Simulation summary

- H-terminated Si(100)-(2×1) (one H per dimer atom), band of the Si-C stretch of CH2 bonded to C and Si (mixed with the skeletal bend at Si bonded to C, two Cl and Si; one mode per cell) at the reacting site after the step Si-H* + Si(nPr)Cl3 → Si-Si(nPr)Cl2* + HCl, 1.2 nm² surface cell: r²SCAN+rVV10 (remark: the product may have lower forms) average length of the bonds undergoing the stretching vibration 1.861 Å, bond-parallel Cartesian force constant k∥ between the two bonded atoms 14.1 eV/Å², portion of the band attributable to the stated motion 52 %